Computed values

* SrLaCu2Sb2 in P-3m1, no. 164, substitutional K impurity at the La site, 1 in 4: BLYP (remark: doubtful: it includes the strain energy of another functional's geometry) ΔE_sub 1.24 eV
* IrB3 in P63/mmc, no. 194, substitutional C impurity at the B site (6-fold site), 1 in 54: hybrid DFT (HSE06) ΔE_sub 2.52 eV
* Ba2In2O5 in Ima2, no. 46, substitutional Ga impurity at the In site (6-fold site), 1 in 8: DFT (r2SCAN) ΔE_sub -0.14 eV
* NaBa3BiO6 in R-3c, no. 167, substitutional F impurity at the O site, 1 in 24: DFT (LDA) (remark: doubtful: it includes the strain energy of another functional's geometry) ΔE_sub -1.50 eV
* 4Hb-TaS2, substitutional Mg impurity at the Ta site (site 1 of 2), 1 in 12: DFT (LDA) (remark: doubtful: it includes the strain energy of another functional's geometry) ΔE_sub 1.23 eV
* Ba6PtSb2 in P31m, In substituting for Sb, 1 in 6: DFT-PBEsol ΔE_sub 1.62 eV
* elpasolite Rb2NaHoF6, substitutional K impurity at the Rb site, 1 in 6: DFT (r2SCAN) (remark: doubtful: the cell isn't fully relaxed) ΔE_sub 1.34 eV
* AgPb2ClBr4 in C2/m, Sn substituting for Pb, 1 in 6: SCAN+rVV10 (remark: doubtful: it includes the strain energy of another functional's geometry) ΔE_sub 0.61 eV
* PdSe2 in Pbca, Ir substituting for Pd, 1 in 8: DFT (LDA) (remark: doubtful: it includes the strain energy of another functional's geometry) ΔE_sub 0.29 eV
* LaScAu4In2 in R-3m, Ag substituting for Au (14-fold site), 1 in 16: DFT-PBEsol ΔE_sub 0.50 eV
* Ti8C3N4 in C2/m, no. 12, substitutional Si impurity at the C site (site 2 of 2), 1 in 6: DFT-PBEsol ΔE_sub 4.05 eV
* inverse perovskite Sc3InN, substitutional Zn impurity at the In site, 1 in 7: PET-OMat-S (machine-learned potential) ΔE_sub 0.62 eV
* VIr2Co in P4/mmm, Nb substituting for V, 1 in 8: DFT (r2SCAN) ΔE_sub -0.12 eV
* Ga2Se2Te in I41md, no. 109, substitutional Pd impurity at the Ga site, 1 in 12: DFT-PBEsol ΔE_sub 2.16 eV
* Ag4Zn in C2/m, no. 12, substitutional Cu impurity at the Zn site, 1 in 7: DFT (r2SCAN) ΔE_sub 0.32 eV
* CaLa2ThN4 in I4/mmm, no. 139, substitutional Lu impurity at the Th site, 1 in 4: DFT (r2SCAN) ΔE_sub 1.54 eV
* Ta2W5 in R-3m, no. 166, substitutional Hf impurity at the W site (next to 4 Ta and 4 W), 1 in 20: OFR2 (remark: doubtful: it includes the strain energy of another functional's geometry) ΔE_sub 0.65 eV
* La2Cr2C3 in C2/m, Cu substituting for Cr, 1 in 8: DFT-PBEsol ΔE_sub 1.38 eV
* InGa2AlP4 in P3m1, Sn substituting for In, 1 in 4: optB88-vdW (remark: doubtful: it includes the strain energy of another functional's geometry) ΔE_sub 1.11 eV
* Ga7AlP4As4 in P3m1, Ge substituting for As (site 4 of 4), 1 in 12: DFT (LDA) (remark: doubtful: it includes the strain energy of another functional's geometry) ΔE_sub 1.15 eV
* BaHf4S8 in R-3m, no. 166, substitutional N impurity at the S site (site 2 of 2), 1 in 16: DFT-PBEsol ΔE_sub 0.14 eV
* Sr2Ag4BiSb3 in C222, no. 21, substitutional Si impurity at the Sb site (4-fold site), 1 in 9: hybrid DFT (HSE06) (remark: doubtful: it includes the strain energy of another functional's geometry) ΔE_sub 1.07 eV
* ScPdP in P31m, Pt substituting for Pd, 1 in 9: rMS-RPBEl (remark: doubtful: it includes the strain energy of another functional's geometry) ΔE_sub 0.01 eV
* CaTiF6 in Fm-3m, O substituting for F, 1 in 24: AM05 (remark: doubtful: it includes the strain energy of another functional's geometry) ΔE_sub 4.10 eV